DFT results

## Pt$_2$S$_3$Se, P$_\text{S}$ defect (site 3 of 3) in a sheet, 1/18 substitution
PET-OMat-S (machine-learned potential) results
substitution energy: 0.7 eV

## ReTl$_2$Cl$_2$Br$_4$ (C2/m), (110) surface plane, film thickness 17.2 Å
hybrid DFT (HSE06) results
remark: not the ground state
CBM depth below vacuum: 4.3 eV

## AgFeZr$_4$ (P4/mcc), (110) surface plane, film thickness 9.2 Å
DFT (PBEsol) results
specific surface energy: 1.4 J/m2

## Ag$_4$Au$_3$Mg$_2$ (C2/m)
DFT (r2SCAN) results
cell length a: 9.396 angstrom
cell length b: 4.095 angstrom
lattice parameter c: 8.667 angstrom

## ZnO (I4cm), (110) surface, 13.5 Å film
PBEsol+U results
remark: doubtful: it includes the strain energy of another functional's geometry
specific surface energy: 1.0 J/m2

## K$_2$HSBr (P2$_1$/m), (010) surface plane, film thickness 12.0 Å
DFT (PBEsol) results
specific surface energy: 0.2 J/m2

## Rb3KC4O4 (Amm2)
SevenNet-0 (machine-learned potential) results
shear modulus (VRH average): 11.54 GPa
aggregate Young's modulus Y (VRH): 28.86 GPa
highest Γ-point phonon frequency of the simulation cell: 2306 1/cm
Hill-averaged Poisson ratio: 0.250
v$_L$ (polycrystal): 3.696 km/s
isotropic aggregate V$_S$: 2.134 km/s

## InZnCo$_4$Mn$_2$ (P4/mmm)
DFT (r2SCAN) results
electronic density of states near the Fermi level (within about 0.4 eV): 0.927 states/eV per atom
spin polarization near E$_F$: -46.52 %
largest local magnetic moment (spin contribution): 3.456 μ_B

## RhCoMo$_6$ (Pm$\bar{3}$)
HSE12s results
electronic density of states near the Fermi level (within about 0.4 eV): 0.671 states/eV per atom
spin polarization near E$_F$: -3.92 %
largest local magnetic moment (spin contribution): 2.532 μ_B

## Ti2Si (I4/mcm)
vdW-DF-cx results
remark: doubtful: it includes the strain energy of another functional's geometry
E$_{form}$: -0.7 eV per atom

## fluorite PaO$_2$, (110) surface plane, film thickness 5.7 Å
DFT (PBEsol) results
electronic density of states near the Fermi level (within about 0.2 eV): 1.516 states/eV per atom

## Sr2Pt4Zn3Ga (C222)
DFT (PBEsol) results
electronic density of states near the Fermi level (within about 0.4 eV): 0.333 states/eV per atom